Crystal & Symmetry & Case & Functional & Remark & Result \\
\hline
Nb$_{3}$Mo & Fm$\bar{3}$m & - & HLE17 & - & DOS within ~0.4 eV of E$_{F}$ 1.141 states/eV per atom \\
LuZn12 & C2/m & - & PBEsol & - & DOS within ~0.4 eV of E$_{F}$ 0.218 states/eV per atom \\
Ti6NiBi2 & P31m & - & r2SCAN & - & DOS within ~0.4 eV of E$_{F}$ 0.921 states/eV per atom \\
Ta5MoPt10 & Immm & - & HSE06 & - & DOS within ~0.4 eV of E$_{F}$ 0.429 states/eV per atom; E$_{mix}$ (ref. Mo$_{3}$Pt$_{5}$ and Ta$_{3}$Pt$_{5}$, both Cmmm) -73.17 meV per atom \\
ordered Tl$_{2}$In$_{1.5}$Ga$_{0.5}$C$_{3}$ & Pm & - & PBEsol & - & DOS within ~0.4 eV of E$_{F}$ 0.152 states/eV per atom \\
Ni5GeS2 & I4/mmm & neutral Ni-on-Ge antisite, 32-atom cell & r2SCAN & - & DOS within ~0.4 eV of E$_{F}$ 0.575 states/eV per atom; electron spin polarization in an energy window around E$_{F}$ -8.72 %; net spin magnetisation per cell 5.831 Bohr magnetons; largest on-site spin moment 1.107 Bohr magnetons \\
Ag$_{3}$Al$_{5}$ & P2/m & neutral silver vacancy (VAg) (next to 6 Ag and 6 Al), 32-atom cell & r2SCAN+rVV10 & - & DOS within ~0.4 eV of E$_{F}$ 0.296 states/eV per atom \\
Ba2Mg6Sn3 & P31m & Cd substituting for Mg (7-fold site), 1 in 18 & AM05 & - & DOS within ~0.4 eV of E$_{F}$ 0.375 states/eV per atom \\
Sr$_{2}$Pt$_{4}$Ga$_{3}$As & C222 & neutral native platinum interstitial ($\mathrm{Pt_{i}}$), 30-atom cell & HSE06 & - & DOS within ~0.4 eV of E$_{F}$ 0.301 states/eV per atom \\
Pt2NiCuAl6 & Cm & Zn substituting for Pt (next to 8 Al, 2 Cu and 1 Pt), 1 in 6 & MS-PBEl & - & DOS within ~0.4 eV of E$_{F}$ 0.205 states/eV per atom \\
Zr$_{11}$ScNb$_{2}$Rh$_{10}$ & Cm & - & HSE06 & - & DOS within ~0.4 eV of E$_{F}$ 0.528 states/eV per atom \\
Ti$_{2}$IrAl$_{8}$ & P4/mmm & - & TM & - & DOS within ~0.4 eV of E$_{F}$ 0.460 states/eV per atom \\
Fe$_{13}$Co$_{2}$Ni & P4/mmm & manganese dopant on a cobalt site (MnCo) (site 1 of 2), 1 in 4 & r2SCAN & - & DOS within ~0.4 eV of E$_{F}$ 0.514 states/eV per atom; electron spin polarization in an energy window around E$_{F}$ -47.45 %; net spin magnetisation per cell 80.31 Bohr magnetons; largest on-site spin moment 3.369 Bohr magnetons \\
ScCu$_{2}$Zn$_{10}$ & P$\bar{1}$ & - & PBEsol & - & DOS within ~0.4 eV of E$_{F}$ 0.351 states/eV per atom \\
Fe5Pt4Pd & P2/m & Cr substituting for Fe (next to 4 Fe, 2 Pd and 6 Pt), 1 in 20 & PBEsol & doubtful & DOS within ~0.4 eV of E$_{F}$ 0.774 states/eV per atom; electron spin polarization in an energy window around E$_{F}$ -37.93 %; net spin magnetisation per cell 58.1 Bohr magnetons; largest on-site spin moment 2.937 Bohr magnetons \\
NiPt3Ge2 & Pmc21 & - & r2SCAN & - & DOS within ~0.4 eV of E$_{F}$ 0.334 states/eV per atom; G$_{H}$ 36.00 GPa; Young's modulus (Voigt–Reuss–Hill average) 101.0 GPa; Poisson's ratio (Hill) 0.403; aggregate compressional wave velocity V$_{P}$ 3.894 km s⁻¹; S-wave velocity of the polycrystalline material 1.573 km s⁻¹ \\